Relaxed structures from a DFT study of interstitial Ga at the Frank partial of interstitial type in Si (Fd-3m)

They can include metastable forms and reference structures, such as a clean host or a free molecule. Learned potentials proposed many of the starting structures, and made any amorphous part.

The defect in the dipole's cell (GaSi624, charge +1), relaxed in r2SCAN:
625
Lattice="20.0514 -20.3168 -0.0005 20.2121 20.3168 -0.0013 0 0 15.3992" pbc="T T T"
Si 25.357 -12.408 0.021
Si 18.642 -9.768 0.017
Si 14.15 -9.113 0
Si 20.887 -9.035 0.039
Si 14.15 -6.735 0.041
Si 27.981 3.608 0.016
Si 25.563 6.826 0.029
Si 18.803 9.021 0.038
Si 21.049 9.777 0.015
Si 14.34 12.387 0.024
Si 25.371 -10.068 0.06
Si 27.658 -9.55 0.106
Si 27.652 -7.173 0.123
Si 20.9 -6.692 0.08
Si 29.925 -6.621 0.136
Si 23.173 -6.035 0.103
Si 16.383 -5.882 0.067
Si 23.19 -3.677 0.141
Si 16.391 -3.507 0.118
Si 11.802 -2.804 0.12
Si 18.668 -2.734 0.13
Si 21.047 2.751 0.124
Si 23.323 3.545 0.109
Si 16.46 3.601 0.139
Si 23.337 5.928 0.06
Si 16.503 5.976 0.1
Si 9.781 6.548 0.133
Si 18.781 6.669 0.077
Si 12.048 7.123 0.121
Si 12.046 9.5 0.105
Si 14.327 10.043 0.06
Si 29.942 -4.24 0.188
Si 25.461 -3.017 0.17
Si 18.717 -0.364 0.193
Si 20.993 0.379 0.194
Si 14.173 2.89 0.168
Si 9.76 4.154 0.177
Si 25.391 -0.632 0.301
Si 14.179 0.471 0.28
Si 11.916 -0.293 0.426
Ga 28.815 1.489 0.422
Si 27.689 -0.526 0.591
Si 8.291 -1.331 1.47
Si 31.236 1.369 1.49
Si 6.003 -1.131 1.594
Si 33.583 1.169 1.591
Si 35.814 -1.93 1.743
Si 33.691 -1.1 1.682
Si 5.943 1.129 1.651
Si 3.831 1.955 1.738
Si 37.793 1.983 1.735
Si 22.074 18.355 1.731
Si 19.729 -19.146 1.751
Si 17.559 -15.992 1.834
Si 6.382 -4.751 1.839
Si 8.502 -3.623 1.839
Si 31.203 3.735 1.819
Si 33.336 4.82 1.834
Si 22.123 16.015 1.834
Si 19.925 19.161 1.75
Si 24.116 -16.065 1.869
Si 19.754 -15.206 1.854
Si 26.443 -13.263 1.945
Si 13.097 -13.166 1.865
Si 19.751 -12.877 1.897
Si 15.281 -12.213 1.888
Si 21.986 -12.158 1.92
Si 15.281 -9.855 1.925
Si 10.819 -9.536 1.891
Si 17.509 -9.013 1.948
Si 10.858 -7.164 1.889
Si 33.329 -4.755 1.909
Si 35.613 -4.238 1.874
Si 6.362 4.731 1.899
Si 28.857 7.282 1.888
Si 22.199 9.041 1.943
Si 28.889 9.65 1.896
Si 24.422 9.912 1.921
Si 17.706 12.153 1.92
Si 24.429 12.267 1.884
Si 19.938 12.887 1.896
Si 26.612 13.242 1.863
Si 19.93 15.219 1.854
Si 28.744 -10.463 2.035
Si 22.003 -9.826 1.962
Si 24.28 -9.214 1.99
Si 24.294 -6.857 2.028
Si 17.521 -6.652 1.99
Si 12.984 -6.013 1.971
Si 19.783 -5.887 2.01
Si 12.97 -3.582 2.036
Si 24.503 2.752 2.016
Si 19.895 3.531 2.046
Si 26.738 3.722 2.041
Si 19.925 5.895 2.004
Si 26.716 6.141 1.984
Si 13.116 6.194 2.049
Si 22.185 6.678 1.983
Si 15.395 6.819 2.022
Si 8.697 7.478 2.044
Si 15.416 9.182 1.987
Si 17.688 9.817 1.961
Si 10.963 10.407 2.036
Si 13.255 13.235 1.952
Si 31.011 -7.539 2.051
Si 26.577 -6.26 2.057
Si 26.6 -3.865 2.097
Si 19.812 -3.522 2.053
Si 22.1 -2.801 2.071
Si 15.233 -2.731 2.051
Si 22.123 -0.416 2.129
Si 17.577 0.422 2.125
Si 17.606 2.798 2.067
Si 10.796 3.15 2.136
Si 13.077 3.791 2.084
Si 28.918 -3.385 2.224
Si 15.309 -0.339 2.178
Si 24.39 0.342 2.189
Si 10.877 0.716 2.427
Si 28.827 -1.05 2.61
Si 8.82 -0.064 3.333
Si 30.825 0.03 3.353
Si 5.023 -1.917 3.541
Si 34.599 1.953 3.538
Si 32.519 -1.608 3.607
Si 2.867 -1.153 3.645
Si 36.763 1.174 3.635
Si 7.144 1.597 3.571
Si 20.742 -18.343 3.68
Si 36.822 -1.139 3.667
Si 2.83 1.157 3.662
Si 18.911 18.358 3.678
Si 20.828 -16.003 3.774
Si 23.045 -15.27 3.797
Si 16.473 -15.221 3.767
Si 23.076 -12.959 3.842
Si 16.436 -12.899 3.809
Si 18.649 -12.098 3.827
Si 11.962 -10.207 3.815
Si 7.571 -7.669 3.799
Si 9.709 -6.516 3.804
Si 5.176 -4.205 3.755
Si 9.726 -4.131 3.789
Si 32.245 -3.904 3.831
Si 7.447 3.878 3.82
Si 29.98 4.195 3.779
Si 34.515 4.247 3.755
Si 30.003 6.592 3.792
Si 32.136 7.747 3.794
Si 27.74 10.29 3.821
Si 21.05 12.117 3.825
Si 23.259 12.933 3.806
Si 16.614 12.958 3.841
Si 16.638 15.274 3.798
Si 23.22 15.253 3.765
Si 18.851 16.015 3.774
Si 25.357 -12.411 3.873
Si 25.371 -10.072 3.913
Si 18.652 -9.758 3.869
Si 14.124 -9.15 3.853
Si 20.9 -9.017 3.891
Si 14.138 -6.76 3.892
Si 20.921 -6.667 3.931
Si 16.373 -5.894 3.918
Si 27.929 2.818 3.921
Si 23.343 3.532 3.948
Si 23.341 5.92 3.908
Si 16.504 5.975 3.95
Si 18.782 6.669 3.927
Si 25.558 6.844 3.902
Si 18.803 9.02 3.888
Si 25.577 9.228 3.857
Si 21.049 9.776 3.865
Si 14.328 10.042 3.912
Si 14.341 12.385 3.878
Si 27.657 -9.554 3.959
Si 27.656 -7.178 3.981
Si 29.938 -6.664 4.02
Si 23.201 -5.988 3.953
Si 23.24 -3.612 3.993
Si 16.385 -3.516 3.969
Si 25.527 -2.916 4.023
Si 11.802 -2.803 3.971
Si 18.663 -2.739 3.981
Si 18.713 -0.367 4.044
Si 20.988 0.376 4.045
Si 21.056 2.75 3.969
Si 14.174 2.889 4.017
Si 16.461 3.6 3.989
Si 9.761 4.154 4.027
Si 9.782 6.548 3.984
Si 12.048 7.123 3.972
Si 12.047 9.5 3.959
Si 29.961 -4.302 4.101
Si 25.516 -0.491 4.135
Si 14.179 0.471 4.13
Si 11.915 -0.293 4.277
Si 27.784 0.239 4.292
Si 8.289 -1.329 5.321
Si 31.362 1.343 5.332
Si 6.001 -1.129 5.444
Si 33.728 -1.116 5.523
Si 5.942 1.131 5.501
Si 33.652 1.147 5.453
Si 19.716 -19.144 5.594
Si 35.836 -1.95 5.596
Si 3.83 1.955 5.588
Si 37.777 1.983 5.575
Si 22.07 18.359 5.579
Si 19.92 19.163 5.6
Si 24.116 -16.065 5.719
Si 17.559 -15.993 5.686
Si 19.755 -15.205 5.704
Si 13.085 -13.195 5.715
Si 19.756 -12.874 5.747
Si 15.269 -12.223 5.736
Si 10.812 -9.556 5.738
Si 10.857 -7.178 5.736
Si 6.38 -4.747 5.691
Si 35.625 -4.252 5.726
Si 8.5 -3.621 5.69
Si 31.191 3.651 5.68
Si 6.362 4.731 5.749
Si 33.306 4.793 5.685
Si 28.845 7.23 5.728
Si 28.891 9.612 5.734
Si 24.426 12.271 5.738
Si 19.937 12.888 5.745
Si 26.608 13.247 5.716
Si 19.93 15.219 5.703
Si 22.12 16.02 5.681
Si 26.444 -13.264 5.796
Si 21.99 -12.151 5.77
Si 15.277 -9.866 5.774
Si 22.011 -9.816 5.812
Si 24.287 -9.197 5.838
Si 17.505 -9.016 5.796
Si 17.521 -6.655 5.839
Si 12.98 -6.021 5.82
Si 33.335 -4.747 5.757
Si 26.73 6.054 5.801
Si 22.186 6.671 5.831
Si 22.198 9.037 5.792
Si 15.416 9.181 5.838
Si 17.688 9.817 5.809
Si 24.417 9.916 5.777
Si 17.706 12.154 5.769
Si 13.257 13.241 5.804
Si 28.745 -10.464 5.887
Si 31.018 -7.555 5.925
Si 24.308 -6.834 5.874
Si 26.59 -6.226 5.902
Si 19.784 -5.885 5.859
Si 26.623 -3.818 5.94
Si 12.969 -3.587 5.885
Si 19.815 -3.522 5.901
Si 22.103 -2.795 5.92
Si 15.231 -2.734 5.901
Si 24.485 2.743 5.885
Si 17.609 2.796 5.915
Si 19.9 3.529 5.893
Si 26.746 3.601 5.85
Si 13.078 3.789 5.933
Si 19.925 5.893 5.854
Si 13.117 6.192 5.899
Si 15.395 6.818 5.872
Si 8.697 7.477 5.895
Si 10.967 10.396 5.899
Si 28.903 -3.194 6.003
Si 22.129 -0.417 5.975
Si 15.308 -0.341 6.028
Si 24.395 0.345 6.028
Si 17.575 0.421 5.976
Si 10.797 3.15 5.986
Si 28.813 -0.747 6.302
Si 10.876 0.716 6.277
Si 8.819 -0.062 7.183
Si 30.853 0.07 7.201
Si 5.019 -1.912 7.391
Si 32.527 -1.592 7.442
Si 7.141 1.597 7.422
Si 34.632 1.942 7.4
Si 20.734 -18.342 7.526
Si 2.861 -1.153 7.496
Si 36.829 -1.142 7.52
Si 2.822 1.158 7.51
Si 36.787 1.172 7.498
Si 18.915 18.356 7.533
Si 20.83 -16.002 7.623
Si 23.048 -15.268 7.646
Si 16.465 -15.223 7.613
Si 9.707 -6.524 7.649
Si 5.171 -4.198 7.603
Si 9.725 -4.136 7.636
Si 29.966 4.179 7.625
Si 34.509 4.235 7.599
Si 29.993 6.574 7.642
Si 32.126 7.736 7.639
Si 27.784 12.633 7.64
Si 23.215 15.262 7.612
Si 18.856 16.013 7.626
Si 23.08 -12.955 7.69
Si 16.434 -12.901 7.655
Si 25.36 -12.403 7.721
Si 18.647 -12.098 7.674
Si 11.959 -10.216 7.662
Si 18.652 -9.758 7.717
Si 14.12 -9.155 7.701
Si 20.901 -9.014 7.739
Si 14.137 -6.764 7.741
Si 32.247 -3.882 7.675
Si 7.446 3.877 7.67
Si 25.572 6.794 7.726
Si 18.801 9.02 7.737
Si 25.584 9.193 7.692
Si 21.047 9.775 7.713
Si 27.741 10.268 7.658
Si 21.048 12.117 7.673
Si 14.343 12.387 7.727
Si 23.252 12.945 7.652
Si 16.618 12.953 7.694
Si 16.644 15.267 7.652
Si 25.376 -10.061 7.76
Si 27.662 -9.54 7.806
Si 27.658 -7.158 7.824
Si 20.925 -6.663 7.779
Si 29.923 -6.585 7.842
Si 23.204 -5.98 7.801
Si 16.372 -5.896 7.767
Si 23.246 -3.604 7.842
Si 16.386 -3.517 7.818
Si 11.8 -2.806 7.819
Si 18.664 -2.74 7.829
Si 21.05 2.748 7.823
Si 27.903 2.826 7.801
Si 23.33 3.531 7.808
Si 16.463 3.599 7.839
Si 23.339 5.914 7.758
Si 16.504 5.974 7.799
Si 9.782 6.545 7.834
Si 18.781 6.668 7.775
Si 12.051 7.114 7.824
Si 12.051 9.487 7.812
Si 14.329 10.043 7.762
Si 29.939 -4.185 7.894
Si 25.532 -2.898 7.871
Si 18.716 -0.368 7.892
Si 20.992 0.375 7.893
Si 14.175 2.888 7.867
Si 9.76 4.152 7.877
Si 25.52 -0.473 7.983
Si 14.178 0.47 7.98
Si 11.915 -0.294 8.127
Si 27.776 0.296 8.142
Si 8.288 -1.329 9.168
Si 31.369 1.361 9.182
Si 6 -1.129 9.294
Si 33.656 1.15 9.306
Si 35.828 -1.947 9.445
Si 33.719 -1.112 9.374
Si 5.936 1.13 9.352
Si 3.823 1.955 9.438
Si 37.794 1.983 9.434
Si 22.071 18.357 9.434
Si 19.728 -19.145 9.451
Si 17.562 -15.992 9.53
Si 6.379 -4.747 9.534
Si 8.499 -3.62 9.536
Si 31.192 3.664 9.526
Si 33.309 4.798 9.531
Si 22.122 16.018 9.535
Si 19.922 19.162 9.454
Si 24.116 -16.066 9.568
Si 19.756 -15.203 9.551
Si 26.443 -13.262 9.644
Si 13.087 -13.192 9.558
Si 19.758 -12.873 9.594
Si 15.27 -12.221 9.582
Si 21.992 -12.149 9.617
Si 15.278 -9.864 9.621
Si 10.812 -9.555 9.584
Si 17.506 -9.015 9.644
Si 10.857 -7.177 9.582
Si 33.332 -4.742 9.6
Si 35.623 -4.25 9.571
Si 6.362 4.731 9.598
Si 28.844 7.235 9.575
Si 22.197 9.038 9.639
Si 28.89 9.615 9.58
Si 24.414 9.922 9.6
Si 17.708 12.151 9.622
Si 24.424 12.274 9.572
Si 19.938 12.886 9.596
Si 13.255 13.247 9.649
Si 26.608 13.248 9.554
Si 19.932 15.218 9.555
Si 28.745 -10.461 9.732
Si 22.013 -9.815 9.66
Si 24.289 -9.194 9.686
Si 31.011 -7.534 9.738
Si 24.309 -6.831 9.722
Si 17.522 -6.654 9.687
Si 26.591 -6.22 9.749
Si 12.981 -6.021 9.667
Si 19.785 -5.884 9.707
Si 12.969 -3.587 9.733
Si 19.816 -3.521 9.75
Si 15.231 -2.734 9.749
Si 24.481 2.747 9.744
Si 19.898 3.529 9.746
Si 26.737 3.615 9.718
Si 19.924 5.894 9.703
Si 26.726 6.065 9.659
Si 22.184 6.673 9.678
Si 15.396 6.818 9.722
Si 8.697 7.479 9.742
Si 15.417 9.18 9.688
Si 17.689 9.816 9.661
Si 10.963 10.41 9.731
Si 26.625 -3.811 9.785
Si 28.902 -3.172 9.85
Si 22.104 -2.794 9.769
Si 22.129 -0.416 9.826
Si 17.578 0.42 9.825
Si 17.608 2.796 9.767
Si 10.796 3.149 9.836
Si 13.078 3.788 9.784
Si 13.118 6.189 9.751
Si 15.31 -0.341 9.877
Si 24.394 0.348 9.879
Si 10.876 0.716 10.126
Si 28.802 -0.722 10.157
Si 8.819 -0.063 11.031
Si 30.845 0.093 11.05
Si 5.023 -1.917 11.242
Si 34.633 1.95 11.249
Si 32.506 -1.587 11.29
Si 2.866 -1.153 11.348
Si 36.785 1.173 11.35
Si 7.142 1.597 11.27
Si 20.735 -18.343 11.385
Si 36.821 -1.141 11.37
Si 2.824 1.157 11.366
Si 34.52 4.245 11.442
Si 18.909 18.356 11.385
Si 20.828 -16.003 11.472
Si 23.046 -15.269 11.495
Si 16.475 -15.219 11.459
Si 23.077 -12.958 11.54
Si 16.441 -12.897 11.5
Si 18.652 -12.096 11.521
Si 11.961 -10.206 11.509
Si 14.123 -9.15 11.548
Si 7.57 -7.666 11.484
Si 9.708 -6.515 11.494
Si 5.176 -4.205 11.454
Si 9.726 -4.129 11.483
Si 32.247 -3.885 11.521
Si 7.446 3.878 11.52
Si 29.974 4.2 11.47
Si 29.999 6.594 11.49
Si 25.546 6.863 11.543
Si 32.134 7.748 11.483
Si 25.571 9.24 11.524
Si 27.738 10.294 11.495
Si 21.051 12.117 11.524
Si 23.26 12.933 11.502
Si 16.615 12.955 11.544
Si 16.641 15.27 11.499
Si 23.22 15.253 11.464
Si 18.854 16.013 11.475
Si 25.358 -12.408 11.569
Si 25.372 -10.067 11.607
Si 18.654 -9.757 11.564
Si 20.901 -9.015 11.587
Si 14.138 -6.76 11.589
Si 20.923 -6.665 11.628
Si 16.373 -5.894 11.614
Si 23.336 5.925 11.608
Si 16.504 5.975 11.649
Si 18.782 6.669 11.626
Si 18.804 9.02 11.589
Si 21.049 9.776 11.563
Si 14.327 10.044 11.61
Si 14.34 12.387 11.572
Si 27.658 -9.547 11.653
Si 27.654 -7.17 11.666
Si 29.926 -6.621 11.671
Si 23.202 -5.985 11.65
Si 29.948 -4.24 11.701
Si 23.242 -3.61 11.691
Si 16.385 -3.515 11.666
Si 25.529 -2.912 11.72
Si 11.802 -2.802 11.667
Si 18.663 -2.739 11.677
Si 18.718 -0.367 11.743
Si 20.995 0.375 11.746
Si 21.052 2.75 11.678
Si 27.912 2.842 11.658
Si 14.174 2.888 11.718
Si 23.334 3.536 11.665
Si 16.461 3.6 11.688
Si 9.76 4.154 11.726
Si 9.781 6.548 11.682
Si 12.048 7.124 11.67
Si 12.046 9.502 11.654
Si 25.51 -0.487 11.832
Si 14.179 0.47 11.829
Si 11.916 -0.293 11.975
Si 27.757 0.277 12.019
Si 8.291 -1.33 13.019
Si 31.359 1.393 13.034
Si 6.003 -1.131 13.144
Si 33.704 -1.102 13.216
Si 5.943 1.129 13.201
Si 33.647 1.162 13.151
Si 19.717 -19.145 13.308
Si 35.817 -1.943 13.297
Si 3.831 1.955 13.288
Si 37.778 1.983 13.292
Si 22.072 18.355 13.282
Si 19.922 19.161 13.303
Si 24.116 -16.064 13.418
Si 17.56 -15.992 13.381
Si 19.756 -15.206 13.401
Si 13.102 -13.169 13.401
Si 19.753 -12.876 13.444
Si 15.284 -12.212 13.427
Si 10.817 -9.534 13.43
Si 10.857 -7.163 13.429
Si 6.382 -4.751 13.388
Si 33.33 -4.749 13.445
Si 35.619 -4.247 13.421
Si 8.502 -3.623 13.387
Si 31.209 3.719 13.374
Si 6.361 4.732 13.448
Si 33.332 4.818 13.373
Si 28.851 7.288 13.41
Si 28.885 9.654 13.419
Si 24.429 12.267 13.432
Si 19.938 12.887 13.446
Si 26.612 13.243 13.41
Si 19.93 15.218 13.404
Si 22.122 16.015 13.384
Si 26.443 -13.262 13.494
Si 21.988 -12.155 13.467
Si 15.283 -9.855 13.469
Si 22.006 -9.822 13.51
Si 24.284 -9.207 13.534
Si 17.51 -9.012 13.492
Si 17.522 -6.651 13.535
Si 12.984 -6.013 13.516
Si 26.7 3.765 13.469
Si 26.7 6.168 13.461
Si 22.184 6.679 13.53
Si 22.199 9.041 13.491
Si 15.416 9.182 13.536
Si 17.688 9.818 13.511
Si 24.422 9.912 13.464
Si 17.706 12.155 13.472
Si 13.254 13.241 13.497
Si 28.743 -10.461 13.582
Si 31.008 -7.533 13.59
Si 24.299 -6.848 13.57
Si 26.584 -6.247 13.596
Si 19.784 -5.886 13.556
Si 26.613 -3.846 13.63
Si 12.97 -3.582 13.583
Si 19.813 -3.521 13.598
Si 22.1 -2.801 13.618
Si 15.233 -2.731 13.599
Si 17.606 2.797 13.616
Si 24.493 2.759 13.606
Si 19.894 3.531 13.595
Si 13.077 3.791 13.632
Si 19.925 5.895 13.554
Si 13.116 6.194 13.598
Si 15.395 6.819 13.571
Si 8.697 7.479 13.592
Si 10.962 10.411 13.582
Si 28.923 -3.295 13.653
Si 22.134 -0.416 13.681
Si 15.31 -0.339 13.727
Si 24.408 0.341 13.733
Si 17.577 0.422 13.674
Si 10.796 3.15 13.685
Si 28.799 -0.908 13.971
Si 10.877 0.716 13.976
Si 30.84 0.009 14.816
Si 8.821 -0.064 14.882
Si 5.024 -1.918 15.091
Si 32.535 -1.626 15.149
Si 7.145 1.597 15.12
Si 34.605 1.957 15.104
Si 20.742 -18.343 15.23
Si 2.868 -1.155 15.196
Si 36.82 -1.139 15.217
Si 2.83 1.156 15.212
Si 36.766 1.174 15.212
Si 18.909 18.357 15.232
Si 20.828 -16.002 15.323
Si 23.046 -15.269 15.346
Si 16.474 -15.221 15.311
Si 7.573 -7.675 15.342
Si 9.71 -6.52 15.349
Si 5.176 -4.205 15.304
Si 9.727 -4.133 15.336
Si 34.517 4.251 15.294
Si 30.125 4.522 15.308
Si 30.083 6.823 15.338
Si 32.21 7.856 15.333
Si 23.22 15.254 15.314
Si 18.851 16.014 15.325
Si 23.076 -12.957 15.39
Si 16.432 -12.901 15.354
Si 18.643 -12.105 15.374
Si 11.994 -10.131 15.361
Si 32.245 -3.915 15.377
Si 7.446 3.878 15.369
Si 25.581 9.215 15.395
Si 27.744 10.28 15.36
Si 21.051 12.118 15.374
Si 23.26 12.934 15.354
Si 16.614 12.959 15.394
Si 16.636 15.276 15.352
